According to DFT-r2SCAN, vacancy-mediated migration of Cd in Ta2AlC (space group P63/mmc) (on Al's site, paired with a vacancy of Al) has a magnetic moment of Cd in the lowest-energy state of 0 μ_B, a relaxation volume in the lowest-energy state of 4.1 Å3, a shortest Cd-Ta distance in the lowest-energy state of 2.88 Å and a shortest Cd-Al distance in the lowest-energy state of 3.07 Å.